Calculated properties

the gas-phase dissociative ionization e⁻ + FeCl(CO) → Fe(CO)⁺ + Cl + 2 e⁻ | CCSD(T)//ωB97X-D3(BJ) (remark: not checked against measurements) | thermochemical threshold energy at 0 K: 11.63 eV
wurtzite GaN (space group P63mc), B on Ga's site next to interstitial Ga, charge +1, atom: N with 1 B at 1.27 Å and 3 Ga at 2.05 to 2.08 Å, 1.3 Å from the defect | HSE06 ΔSCF on r2SCAN geometries (remark: such values missed their lab check) | core-level N 1s binding-energy shift (relative to the perfect crystal): 1.60 eV